Computed values

crystal; method; assured DOS mass m_d* for holes from HSE06 [m0]
clausthalite (PbSe); HSE06 hybrid DFT; 0.16